Computed values

amorphous In-Zn-O with In:Zn = 5:1, O atom (bonded to 2 In and 2 Zn; to 3 In and 1 Zn without the defect; 3.84 Å from the defect) at an O vacancy holding one H (charge -1; as H on metal; the missing O was bonded to 4 In; nearest metals In at 2.0 Å, In at 2.2 Å, In at 2.3 Å, In at 2.4 Å and Zn at 3.3 Å) by HSE06 on r2SCAN geometries (remark: such values missed their lab check; a learned potential made the glass; it may ionize in a larger cell; metals trap two of the electrons, and in HSE06 such forms are almost never as stable as charge +1) → ¹⁷O NMR quadrupolar coupling parameter C_Q -2.37 MHz
amorphous oxide with a metal composition of In:Ga:Zn = 1:1:4, O atom (bonded to 4 Zn; 2.99 Å from the defect) at an O vacancy with one H 4.2 Å away (charge -1; as H on metal; the missing O was bonded to 4 Zn; the metals nearest to the vacant site are Zn at 1.5 Å, Zn at 1.7 Å, In at 2.1 Å, Zn at 2.7 Å and Zn at 3.3 Å) by r²SCAN (remark: such values missed their lab check; a learned potential made the glass; it may ionize in a larger cell; metals trap two of the electrons, and in HSE06 such forms are almost never as stable as charge +1) → ¹⁷O NMR quadrupolar coupling parameter C_Q -2.20 MHz, electric-field-gradient (EFG) asymmetry η 0.67
amorphous oxide with a metal composition of In:Ga:Zn = 1:1:2, O atom (bonded to 1 Ga and 3 Zn; 3.01 Å from the defect) at an O vacancy holding two H (charge +2; as one H on metal and a hydroxyl; the missing O was bonded to 1 In, 1 Ga and 2 Zn; nearest metals Zn at 2.0 Å, Zn at 2.0 Å, In at 2.2 Å, Ga at 2.4 Å and Zn at 3.4 Å) by HSE06 on r2SCAN geometries (remark: such values missed their lab check; a learned potential made the glass) → ¹⁷O NMR quadrupolar coupling parameter C_Q 3.48 MHz
amorphous oxide with a metal composition of In:Ga:Zn = 10:1:1, O atom (bonded to 3 In and 1 Zn; 3.61 Å from the defect) at interstitial H (charge +1; as a hydroxyl; nearest metals In at 2.6 Å, In at 2.6 Å, Zn at 2.7 Å, In at 2.8 Å and In at 3.3 Å) by LAK on r2SCAN geometries (remark: such values missed their lab check; a learned potential made the glass) → ¹⁷O NMR quadrupolar coupling parameter C_Q 3.79 MHz
amorphous In-Ga-O with In:Ga = 2:1, O atom (of a hydroxyl; neighbours Ga at 1.93 Å (which has 5 O), In at 2.34 Å (6 O), In at 2.40 Å (5 O); H at 0.984 Å; 0.98 Å from the defect) at interstitial H (charge -1; as a hydroxyl; nearest metals Ga at 2.4 Å, In at 2.5 Å, In at 2.7 Å, In at 2.9 Å and In at 3.0 Å) by HSE06 on r2SCAN geometries (remark: such values missed their lab check; a learned potential made the glass; the structure isn't a minimum in HSE06; it may ionize in a larger cell; metals trap two of the electrons, and in HSE06 such forms are almost never as stable as charge +1) → ¹⁷O NMR quadrupolar coupling parameter C_Q -5.59 MHz, electric-field-gradient (EFG) asymmetry η 0.75
amorphous In-Zn-O with In:Zn = 1:5, O atom (bonded to 3 In and 1 Zn at 1.94 to 2.55 Å), sample 3, generated by quenching, no defect introduced by LAK on r2SCAN geometries (remark: such values missed their lab check; a learned potential made the glass) → ¹⁷O NMR quadrupolar coupling parameter C_Q 3.02 MHz
amorphous oxide with a metal composition of In:Ga:Zn = 1:4:1, O atom (bonded to 3 Ga; 3.48 Å from the defect) at an O vacancy holding two H (charge 0; as two H on metals; the missing O was bonded to 2 Ga and 1 Zn; nearest metals Ga at 1.8 Å, Ga at 2.4 Å, Zn at 2.6 Å, Ga at 3.0 Å and Ga at 3.6 Å) by HSE06 on r2SCAN geometries (remark: such values missed their lab check; a learned potential made the glass; includes a lasting rearrangement of the glass) → ¹⁷O NMR quadrupolar coupling parameter C_Q 5.48 MHz
amorphous oxide with a metal composition of In:Ga:Zn = 5:1:6, O atom (neighbours Zn at 1.99 Å (which has 4 O), Zn at 1.99 Å (3 O), Zn at 2.01 Å (4 O), In at 2.29 Å (6 O); 2.37 Å from the defect) at an O vacancy holding two H (charge 0; as two H on metals; the missing O was bonded to 4 Zn; nearest metals Zn at 1.9 Å, Zn at 1.9 Å, Zn at 1.9 Å, Zn at 2.2 Å and Ga at 3.5 Å) by HSE06 on r2SCAN geometries (remark: such values missed their lab check; a learned potential made the glass) → ¹⁷O NMR quadrupolar coupling parameter C_Q -2.08 MHz, electric-field-gradient (EFG) asymmetry η 0.43